Simulation summary

With HISS, we obtain for the O interstitial in AlN (M_tot = 1 μ_B at q = -1, M_tot = 0 μ_B at q = -2, metastable state at q = -2) (remark: one charge is never the lowest (negative U); this method missed its lab check) a (-2/-1) CTL above the VBM of 3.50 eV and a (-2/-1) CTL below the CBM of 3.12 eV. With HISS, we obtain for substitutional Tc on the Al site in α-Al₂O₃ (overall spin moment 1 μB when the defect charge is -1, 0 μB when it is -2) (remark: this method missed its lab check) a (-2/-1) CTL above the VBM of 7.63 eV and a (-2/-1) CTL below the CBM of 1.81 eV.